crystal & theory & remark & vibrational thermal conductivity at 600 K in the Allen–Feldman model [W/m·K] \\
\hline
amorphous La61Si20Hf14Ta5 oxide & r2SCAN+rVV10 & a learned potential made the glass; this method failed its lab check; its conductivities tend to be low & 0.746 \\